{"compound": "GaMnV6", "space_group": "P4/mmm", "method": "r2SCAN", "heat of formation [eV/atom]": -0.11}
{"compound": "Ti3Zr12HfBa16O48", "space_group": "I4mm", "method": "r²SCANh", "heat of formation [eV/atom]": -3.58}
{"compound": "orthorhombic lanthanum rhodate", "method": "r2SCAN", "heat of formation [eV/atom]": -2.39}
{"compound": "CrNi2S4", "space_group": "Imma", "method": "r2SCAN", "heat of formation [eV/atom]": -0.67}
{"compound": "Ga2AuPr", "space_group": "R-3m", "method": "r2SCAN", "heat of formation [eV/atom]": -0.63}
{"compound": "Sr2CaWO6", "space_group": "P21/c", "method": "r²SCAN+rVV10", "heat of formation [eV/atom]": -3.11}
{"compound": "titanium diarsenide", "space_group": "Pnnm", "method": "r2SCAN", "heat of formation [eV/atom]": -0.69}
{"compound": "Cu2Th", "space_group": "P6/mmm", "method": "r²SCAN+rVV10", "heat of formation [eV/atom]": -0.17}
{"compound": "Ag5Cd8", "space_group": "I-43m", "method": "r²SCAN+rVV10", "heat of formation [eV/atom]": -0.07, "observed": "formation enthalpy = -76.1 kJ/mol, or -0.0607 eV/atom (298 K)"}
{"compound": "GaNiHf", "space_group": "P-62m", "method": "r2SCAN", "heat of formation [eV/atom]": -0.67}
{"compound": "Nb5Si2As", "space_group": "I4/mcm", "method": "r2SCAN", "heat of formation [eV/atom]": -0.71}
{"compound": "Mn2Ir", "space_group": "I4/mmm", "method": "r2SCAN", "heat of formation [eV/atom]": -0.39}
{"compound": "V5Ge3", "space_group": "I4/mcm", "method": "r2SCAN", "heat of formation [eV/atom]": -0.42, "observed": "formation enthalpy = -331.8 kJ/mol, or -0.4299 eV/atom (tetragonal, 298 K)"}
{"compound": "enargite-type Cu3SbS4", "method": "HSE06+D3", "heat of formation [eV/atom]": -0.29, "observed": "Cu3SbS4 (I-42m): formation enthalpy = -200 kJ/mol (298 K, EMF)"}
{"compound": "CdPdNd", "space_group": "P-62m", "method": "r2SCAN", "heat of formation [eV/atom]": -0.72}
{"compound": "MgCu47Sn16", "space_group": "Cm", "method": "r2SCAN", "heat of formation [eV/atom]": 0.03}
{"compound": "HfAu3Te4", "space_group": "P-43m", "method": "r2SCAN", "heat of formation [eV/atom]": -0.39}
{"compound": "CdMg7Ag16O32", "space_group": "I-4", "system": "non-spin-polarized", "method": "r2SCAN", "heat of formation [eV/atom]": -0.81}
{"compound": "ZrHf15Y16O56", "space_group": "R-3m", "method": "r2SCAN", "heat of formation [eV/atom]": -3.83}
{"compound": "TaNpO4", "space_group": "C2/c", "method": "r2SCAN", "heat of formation [eV/atom]": -3.36}
{"compound": "Al4Mn3", "space_group": "I4/mmm", "system": "non-spin-polarized", "method": "r2SCAN", "heat of formation [eV/atom]": -0.03}
{"compound": "LaBiOTe2", "space_group": "P4/nmm", "method": "optB86b-vdW", "heat of formation [eV/atom]": -1.61}
{"compound": "Mo2V2O11", "space_group": "P2_1/m", "method": "r²SCAN+U", "heat of formation [eV/atom]": -2.03}
{"compound": "ordered HgSe0.25S0.75", "space_group": "P3_121", "method": "r2SCAN", "heat of formation [eV/atom]": -0.24}